First-principles data

C19H13N3 in P-1 by r2SCAN+rVV10 => distance to the next valence band 0.20 eV